Computed values

Calculations on the dissociation step cyclo[C(CH2CH3)(SiI3)CHCHCHCH]_ads → CpEt_ads + SiI3_ads on the NiSi(111) slab with Ni and Si in its terminating layer with rev-vdW-DF2 (remark: the saddle is mainly another motion than the bond's breaking; further bonds break past the saddle) yield a length of the breaking C-Si bond in the transition state of 2.01 angstrom, a magnitude of the imaginary frequency at the transition state in the rigid-slab approximation of 24 cm-1, a net Bader charge on the adsorbate in the activated complex of -1.44 e and a ZPE correction to the forward barrier of -0.03 eV. With transition-state theory on rev-vdW-DF2//r²SCAN+rVV10 (no better than guessing on published processes), we obtain for the initial uptake of SiHCl3 with no inhibitor on bare Si(100), with buckled dimers (p(2×2)) versus dried amorphous SiO2, with strained, exposed Si and 1.4 free OH per nm² (partial pressure of the precursor: 10 Pa) (remark: this method missed its lab check on sticking probabilities; first steps on ideal surfaces, not a film's selectivity; one patch of a glass that a learned potential made; the limits are for a further step that takes 1 s or no time; the slab has a lower form; this approach missed its lab check on selectivity; uptake on dried SiO2 may be too high) a lower bound on the number of orders of magnitude by which the uptake rate on bare Si exceeds that on dried SiO2 at 400 °C of 0.9, a lower bound on the number of orders of magnitude by which the uptake rate on bare Si exceeds that on dried SiO2 at 500 °C of 0.8, a lower bound on the number of orders of magnitude by which the uptake rate on bare Si exceeds that on dried SiO2 at 600 °C of 0.2, an upper limit of log10(uptake rate on bare Si / uptake rate on dried SiO2) at 400 °C of 4.1, an upper limit of log10(uptake rate on bare Si / uptake rate on dried SiO2) at 500 °C of 4.5 and an upper limit of log10(uptake rate on bare Si / uptake rate on dried SiO2) at 600 °C of 3.4. Calculations on a C atom (in C3H6O; bonded to O and 2 C, and to O of the surface) of reacted acetone (inserted into a surface Si-O bond) on dried a-SiO2 slab with a free OH coverage of 1.4 nm⁻² and strained Si exposed at the surface (adsorbate coverage of 0.69 per nm²) with r²SCAN ΔSCF on r²SCAN+rVV10 geometries (remark: its lab check passed, but had no case like this; one small patch, and a learned potential made the glass; the surface is metastable, as it has a lower form; other products may be lower) yield a BE(C 1s) relative to E_vac of the surface prior to adsorption (single-line experimental calibration) of 294.10 eV. Calculations on a free-standing (112) slab of tetragonal (P42/nmc) ZrO2 with 8 cation layers (hkl for a 3.6 × 3.6 × 5.2 Å cell, ε_biax = +1.5%, bare) with r²SCAN+rVV10 (remark: the same calculation in HSE06 missed its lab check; it may have no barrier to the lower form; only metastable; the k-mesh can miss a band edge) yield a bulk-referenced ionization potential (average of the two surfaces) of 7.01 eV. With r2SCAN, we obtain for As on Si's site next to interstitial C in diamond cubic Si (space group Fd-3m) (charge -1, Cs symmetry, atom: the defect's C, with 2 Si and 1 As as neighbours) an Einstein frequency along the stiffest axis (all other atoms fixed) of 890 cm-1, a ν̃_E (intermediate-stiffness axis, all other atoms fixed) of 699 cm-1 and a ν̃_E (softest axis, all other atoms fixed) of 223 cm-1. Calculations on P replacing O in m-HfO2 (charge +2, spin 1/2, on the O site with 3 Hf at a mean 2.08 Å, about C1 symmetry, nucleus: P with 1 O at 1.69 Å and 3 Hf at 2.50 to 2.82 Å, part of the defect and with the most spin) with r²SCAN on HSE06 geometries (remark: this charge is never the stable one) yield a ∫(ρ↑ − ρ↓) dV over the atom's Voronoi cell of 0.551 electrons. With ωB97X-D3(BJ), we obtain for gaseous IrH(CO)3⁻ (doublet, anion of: tricarbonylhydridoiridium) a Hirshfeld spin population per carbonyl ligand (minimum value) of 0.14 and a highest spin population of a single coordinated CO from Hirshfeld analysis of 0.34. With PBEsol ΔSCF on r²SCAN+rVV10 geometries, we obtain for an O atom (bonded to C, and to 3 Mo of the surface) of intact adsorbed acetone on uncovered (110) face of molybdenum (adsorbate coverage of 0.89 per nm²) a BE(O 1s) relative to the Fermi edge with single-line experimental calibration of 532.04 eV. Calculations on Sn-doped tetragonal Hf0.5Zr0.5O2 (P42/nmc) with 37.5% of the cation sites substituted (fully relaxed, single Sn12Hf10Zr10O64 SQS) with r2SCAN (remark: the same calculation in r2SCAN+rVV10 missed its lab check; the tetragonal cell is distorted, and is tetragonal only on average; the cell is held, and may deform if free; linear only in small fields) yield an average clamped static dielectric constant of 46.3, a lowest principal low-frequency permittivity at constant strain, electronic plus ionic of 15.8, an intermediate principal value of the clamped static dielectric tensor of 45.1 and a largest principal static relative permittivity ε^S of 78.0. With r2SCAN, we obtain for an O atom (bonded to 3 In; 3.18 Å from the defect) at an O vacancy holding two H (charge +2; as one H on metal and a hydroxyl; the missing O was bonded to 2 In, 1 Ga and 1 Zn; nearest metals Ga at 1.9 Å, Zn at 2.4 Å, In at 2.7 Å, In at 3.0 Å and In at 3.7 Å) in amorphous indium gallium zinc oxide with an atomic ratio of In:Ga:Zn = 3:2:1 (remark: not checked against measurements; a learned potential made the glass; without the cell's charged background, about 0.2 eV higher per unit of positive charge; with the core hole its sign may differ) an initial-state contribution to the O 1s binding energy shift from the average over O atoms in the defect-free film of -0.14 eV and an initial-state chemical shift of the O 1s XPS binding energy from the same atom's defect-free value of 0.15 eV. Calculations on H2S adsorbed on GaN(0001), F-terminated at θ = 3/4 with respect to top Ga (molecularly adsorbed at 0.95 per nm²) with ωB97M-V//r²SCAN+rVV10 (remark: not checked against measurements; the slab has an unscreened polarization field; a bond of the surface opens) yield an adsorption energy (negative if bound) of -1.48 eV. Calculations on Si substituting for Cu at the metastable form of the coincidence interface of Al-terminated θ-CuAl2(001) with Ta-terminated WC-type TaN(0001) (one solute atom per 1.08 nm², with TaN strained 0.1% and -3.7% to fit a 3:15 surface-cell match at 15° rotation) with PBEsol (remark: the same calculation in r2SCAN missed its lab check; an idealized interface, with no sites tried inside the TaN; the clean interface may be only metastable; the fracture surfaces are metastable; a lower, rearranged form isn't counted; the conductor would break within itself first) yield a solute-induced change in the work of separation per solute atom in the Rice-Wang model, solute on the CuAl2 side after fracture (negative = embrittling) of 0.34 eV.